First-principles data

When the reaction Si-H* + GaMe3 → Si-Me* + GaHMe2 (ligand's swap with surface hydrogen) on Si(100)-2×1 slab with the dangling bond of every dimer atom saturated by one H (1.18 nm² cell) is calculated with transition-state theory on r2SCAN+rVV10 (remark: not checked against measurements), the log10 of the rate constant of crossing the barrier in s⁻¹ (from the adsorbed state, 300 °C) is 1.4 and the log10 of the rate constant of crossing the barrier in s⁻¹ (from the adsorbed state, 400 °C) is 2.8.
When the reaction PH3(g) → PH2* + H* (dissociative adsorption; PH2 goes to the Si atom and H to the Ge atom) at the two atoms of one dimer (bare Si and bare Ge) on adsorbate-free Si₀.₅Ge₀.₅(001)-(2×1) with its in-plane lattice constrained to that of Si (−2.0%) (2.36 nm² cell) is calculated with transition-state theory on HSE06-D3(BJ)//r2SCAN+rVV10 (remark: r2SCAN+rVV10 missed its lab check on barriers; one random arrangement of the alloy), the log10 of the rate constant of crossing the barrier in s⁻¹ (from the adsorbed state, 800 °C) is 8.1 and the log10 of the rate constant of crossing the barrier in s⁻¹ (from the adsorbed state, 1000 °C) is 8.8.
We ran transition-state theory on rev-vdW-DF2//r2SCAN+rVV10 on the ligand transfer F* + TaCl5 → Cl* + TaFCl4, which hands Cl to a top La atom (originally bonded to 9 F) on LaF₃ (0001) (1.33 nm² cell) (remark: r2SCAN+rVV10 missed its lab check on barriers; a higher saddle may lie on the way; a lower path may exist; other bonds change too; the products lie above the transition state; the saddle may be that of another motion) and found that its log10 of the rate constant of crossing the barrier in s⁻¹ (from the adsorbed state, 150 °C) is 5.5, its log10 of the rate constant of crossing the barrier in s⁻¹ (from the adsorbed state, 250 °C) is 6.9 and its log10 of the rate constant of crossing the barrier in s⁻¹ (from the adsorbed state, 350 °C) is 7.8.
We ran transition-state theory on HSE06-D3(BJ)//r2SCAN+rVV10 with a ωB97M-V cluster correction on the reaction O-WCl4* + H2S → O-WCl3(SH)* + HCl (co-reactant's ligand exchange; following O-H* + WCl5 → O-WCl4* + HCl; the grafted W is bonded to one O and one OH of the surface) on α-cristobalite SiO₂(101) surface with a single-silanol density of 4.9 nm⁻² (1.63 nm² cell) (remark: r2SCAN+rVV10 missed its lab check on barriers; the products lie above the transition state; the saddle may be that of another motion) and found that its log10 of the rate constant of crossing the barrier in s⁻¹ (from the adsorbed state, 300 °C) is 6.6 and its log10 of the rate constant of crossing the barrier in s⁻¹ (from the adsorbed state, 400 °C) is 7.6.
We ran transition-state theory on rev-vdW-DF2//r2SCAN+rVV10 on the ligand transfer F* + CH3COCl → Cl* + CH3COF, which hands Cl to a top Zn atom (originally bonded to 4 F and 1 O) on fluorinated wurtzite ZnO(101̄0) with 11.9 F/nm² (1.34 nm² cell) (remark: r2SCAN+rVV10 missed its lab check on barriers; a higher saddle may lie on the way; other bonds change too; the barrier may be largely the molecule's release from another site; the surface is metastable, as it has a lower form) and found that its log10 of the rate constant of crossing the barrier in s⁻¹ (from the adsorbed state, 150 °C) is 6.7, its log10 of the rate constant of crossing the barrier in s⁻¹ (from the adsorbed state, 250 °C) is 7.8 and its log10 of the rate constant of crossing the barrier in s⁻¹ (from the adsorbed state, 350 °C) is 8.5.
When the reaction SnCl4(g) → SnCl3* + Cl* (dissociative adsorption; SnCl3 goes to the Ge rest atom and Cl to the Ge adatom) at an adatom and the nearest rest atom (bare Ge and bare Ge) on adatom-reconstructed clean Ge(111)-2×2 (1.66 nm² cell) is calculated with transition-state theory on HSE06-D3(BJ)//r2SCAN+rVV10 (remark: r2SCAN+rVV10 missed its lab check on barriers), the log10 of the rate constant of crossing the barrier in s⁻¹ (from the adsorbed state, 300 °C) is 11.7, the log10 of the rate constant of crossing the barrier in s⁻¹ (from the adsorbed state, 400 °C) is 11.8 and the log10 of the rate constant of crossing the barrier in s⁻¹ (from the adsorbed state, 500 °C) is 11.8.
When the reaction AsH2* → AsH* + H* (decomposition of an adsorbed fragment; the group's H moves to a surface Sb atom that is three or more bonds from its site, and its As atom bonds to a surface Ga atom that is two bonds from its site) at two bonded surface atoms (Ga-AsH2 and Sb-H) on otherwise bare GaSb(110) (1.58 nm² cell) is calculated with transition-state theory on rev-vdW-DF2//r2SCAN+rVV10 (remark: r2SCAN+rVV10 missed its lab check on barriers; the surface rearranged as it relaxed), the log10 of the rate constant of crossing the barrier in s⁻¹ (400 °C) is 2.2, the log10 of the rate constant of crossing the barrier in s⁻¹ (550 °C) is 4.0 and the log10 of the rate constant of crossing the barrier in s⁻¹ (700 °C) is 5.2.
We ran transition-state theory on HSE06-D3(BJ)//r2SCAN+rVV10 with a CCSD(T) cluster correction on the etch step (*N)2(*NH)SiH + H2O(g) → (*N)2SiH(OH)···*NH2 (H2O adding across the Si-N back bond (to *NH)) on β-Si3N4(0001) with 6.0 NH2 and 6.0 NH per nm² (1.50 nm² cell) (remark: r2SCAN+rVV10 missed its lab check on barriers) and found that its log10 of the rate constant of crossing the barrier in s⁻¹ (from the adsorbed state, 25 °C) is -18.4 and its log10 of the rate constant of crossing the barrier in s⁻¹ (from the adsorbed state, 250 °C) is -5.2.